Computed values

When an O atom (bonded to 3 Ga; 3.84 Å from the defect) at an O vacancy holding one H (charge +1; as H on metal; the missing O was bonded to 3 In and 1 Ga; nearest metals In at 2.2 Å, Ga at 2.3 Å, In at 2.3 Å, In at 2.7 Å and Ga at 3.6 Å) in amorphous InGaZnO4 is calculated with HSE06 on r²SCAN geometries (remark: such values missed their lab check; a learned potential made the glass), the nuclear quadrupole coupling constant C_Q of ¹⁷O is 6.49 MHz.
When an O atom (bonded to 4 Zn; 3.37 Å from the defect) at interstitial H (charge -1; as a hydroxyl; nearest metals Zn at 2.5 Å, Zn at 2.5 Å, Zn at 2.5 Å, Zn at 2.6 Å and Zn at 3.1 Å) in non-crystalline In–Ga–Zn oxide with [In]:[Ga]:[Zn] = 1:1:4 is calculated with HSE06 on r²SCAN geometries (remark: such values missed their lab check; a learned potential made the glass; metals trap two of the electrons, and in HSE06 such forms are almost never as stable as charge +1; the sign means little, as η is near 1), the nuclear quadrupole coupling constant C_Q of ¹⁷O is 2.47 MHz.